First-principles data

Cs2H6Si (11-20) (P-3m1, no. 164), 8.6 Å thick film / GGA-PBEsol / electron affinity: 2.08 eV
LaNiBi (F-43m), (110) surface, 9.4 Å film / rMS-RPBEl / electron affinity: 2.69 eV
Bi2SSb2Te5 (P2/m, no. 10), ultrathin sheet, thickness 1 layer / TASK / electron affinity: 3.91 eV
HgSeTeZn (11-20) (P3m1, no. 156), 6.4 Å thick film / HSE / electron affinity: 3.77 eV
InAl3P4 (indium aluminum phosphide) (Cm, no. 8), (010)-oriented surface, 5.9 Å thick film / HISS / electron affinity: 4.17 eV
ClNZr, ultrathin sheet / r²SCAN / electron affinity: 4.53 eV
BiClF2, slab cut parallel to the (001) plane, thickness ≈ 14 Å, indices referred to the ordered cell / MS-B86bl / electron affinity: 4.30 eV
At2Sn, ultrathin sheet / r2SCAN+rVV10 / electron affinity: 3.74 eV
AlBNP (11-20) (P3m1, no. 156), 4.7 Å thick film / GGA-PBEsol / electron affinity: 4.05 eV
BaZnTiSe4 (barium zinc titanium selenide) (P4/nbm, no. 125), (100)-oriented surface, 12.2 Å thick film / HSEsol+SOC / electron affinity: 3.80 eV
KICl2 (C2/c), (001) surface, 13.0 Å film / sX-LDA / electron affinity: 3.92 eV
Cu2SnCl6 (copper tin chloride) (R-3, no. 148), ultrathin sheet, thickness 1 layer / MGGAC (remark: doubtful: the run may have ended in a false, metastable or unconverged electronic or spin state) / electron affinity: 4.54 eV
CdHg2S2Se (Cmc21), (010) surface, 3.6 Å film / SG4 / electron affinity: 4.09 eV
trirutile O6V2W (100), 7.0 Å thick film / HSE12s (remark: doubtful: the run may have ended in a false, metastable or unconverged electronic or spin state) / electron affinity: 6.74 eV
BaV2O6 (barium vanadium oxide) (P2_1/c, no. 14), (010)-oriented surface, 10.6 Å thick film / optPBE-vdW / electron affinity: 4.51 eV
tetragonal BaO2 (100), 9.4 Å thick film / HSE12 / electron affinity: 1.25 eV
Ag2CaSe4Si (100) (I222, no. 23), 3.5 Å thick film / HSE / electron affinity: 3.52 eV
ScCuSnS3 (scandium copper tin sulfide) (Cmc2_1, no. 36), (110)-oriented surface, 10.8 Å thick film / WC / electron affinity: 3.79 eV
Sr4GaBi intermetallic (C2/c, no. 15), (001)-oriented surface, 12.3 Å thick film / HSE12 / electron affinity: 2.39 eV
Cl4GaOTa (C2, no. 5), ultrathin sheet, 3-layer slab / r²SCAN / electron affinity: 5.11 eV
Ba4Br5Sb (110) (C2/m, no. 12), 9.5 Å thick film / HSE12 / electron affinity: 1.92 eV
RbKZn2P2 (rubidium potassium zinc phosphide) (P-3m1, no. 164), (11-20)-oriented surface, 8.1 Å thick film / HSE / electron affinity: 2.00 eV
Na2LiRhH6 (sodium lithium rhodium hydride) (Fm-3m, no. 225), (110)-oriented surface, 5.1 Å thick film / LDA / electron affinity: 2.26 eV
Mg2O8Si3 (110) (C2/m, no. 12), 9.4 Å thick film / r²SCAN / electron affinity: 2.63 eV